{"formula": "α-cristobalite SiO2(101) with 4.9 single silanols per nm²", "case": "reaction O-H* + SiMe3(NHSiMe3) → O-SiMe2(NHSiMe3)* + CH4 (first ligand exchange), 1.63 nm² cell", "xc": "r2SCAN+rVV10", "newly formed Si–O bond distance in the final state [angstrom]": 1.64}
{"formula": "slab of Si0.5Ge0.5(100) with OH and H bonded to the Si and Ge atoms of each dimer, respectively, on alternating sides of the row", "case": "etch step (*Ge)(*GeH)(*Si)Si(OH) + H2O(g) + H2O(g) → (*GeH)(*Si)Si(OH)2 + *GeH + H2O(g) (H2O breaking the Si-Ge back bond, with a second H2O as the proton's relay), initial coordination shell of Si: O at 1.66 Å, Si at 2.36 Å, two Ge at 2.39 and 2.47 Å, rupture of the 2.39 Å bond, supercell area 1.22 nm²", "xc": "r2SCAN+rVV10", "remark": "one random arrangement of the alloy", "newly formed Si–O bond distance in the product state [angstrom]": 1.65, "newly formed Ge–H bond distance in the product state [angstrom]": 1.53}
{"formula": "β-phase Si3N4 (0001) surface functionalized with OH at 6.0 groups/nm² and NH at 6.0 groups/nm²", "case": "etch step (*N)2SiF2 + H2O(g) → (*N)SiF2(OH) + *NH (H2O breaking the Si-N back bond; once the site has reacted with 1 HF; the site also has a dative bond to *NH2), cell area 1.50 nm²", "xc": "r2SCAN+rVV10", "remark": "the surface is metastable, as it has a lower form", "newly formed Si–O bond distance in the product state [angstrom]": 1.73, "newly formed N–H bond distance in the product state [angstrom]": 1.02}
{"formula": "OH-terminated amorphous Al2O3 (7.2 OH nm⁻²)", "case": "reaction SiH2Cl2 → SiH2Cl* + Cl*, surface cell area 1.11 nm²", "xc": "r2SCAN+rVV10", "remark": "a product has no bond to the surface, and might desorb; one patch of a glass that a learned potential made; other bonds change too; the slab has a lower form", "newly formed Si-O bond length in the product [angstrom]": 1.61, "newly formed Cl-Al bond length in the product [angstrom]": 2.66}
{"formula": "(2×1)-reconstructed Si(100) carrying one H on every dimer atom", "case": "etch step (*Si)2(*SiH)SiH + H2O(g) + H2O(g) → (*Si)(*SiH)SiH(OH) + *SiH + H2O(g) (H2O breaking the Si-Si back bond, with a second H2O as the proton's relay), 1.18 nm² supercell", "xc": "r2SCAN+rVV10", "d(Si–O) of the new bond in the product [angstrom]": 1.66, "d(Si–H) of the new bond in the product [angstrom]": 1.48}
{"formula": "OH-terminated amorphous HfO2 (6.7 OH nm⁻²)", "case": "reaction O-H* + SiMe2(NMe2)2 → O-SiMe2(NMe2)* + HNMe2 (SiMe2(NMe2)2 = bis(dimethylamino)dimethylsilane), surface cell area 1.19 nm²", "xc": "r2SCAN+rVV10", "remark": "one patch of a glass that a learned potential made; other bonds change too", "newly formed Si-O bond length in the product [angstrom]": 1.63}
{"formula": "hydroxylated anatase TiO2(001), with 4.7 terminal OH per nm²", "case": "reaction O-H* + SiMe3(NMe2) → O-SiMe3* + HNMe2 (first ligand exchange), 1.28 nm² cell", "xc": "r2SCAN+rVV10", "new Si-O bond length in the product [angstrom]": 1.69}
{"formula": "hydroxylated m-ZrO2(-111), OH_br density = 4.5 nm⁻² (br = bridging)", "case": "reaction O-H* + SiH(NMe2)3 → O-SiH(NMe2)2* + HNMe2 (first ligand exchange), 1.33 nm² supercell", "xc": "r2SCAN+rVV10", "new Si-O bond length in the product [angstrom]": 1.65}